First-principles data

LaScF6 (#225) by DFT-PBEsol (remark: doubtful) => electron band mass 4.89 m_0
Y2NiGa (#123) by MACE-MPA-0 (machine-learned potential) (remark: without LO-TO splitting) => maximum zone-center phonon frequency (no LO-TO splitting) 149 1/cm
MgScCuTe3 (#11) by r2SCAN+rVV10 => formation energy from the elements -0.9 eV atom⁻¹
CuSc3As2Te2 (#115) by DFT-r2SCAN => calculated direct band gap 0.989 eV